Simulation summary

r2SCAN+rVV10 with HSE06 band edges run on Fm-3m CaF2(111) on C2/m As2Te3(100) finished: valence-band offset (CaF2 minus As2Te3) = -4.71 eV, conduction-band offset (CaF2 minus As2Te3) = 4.12 eV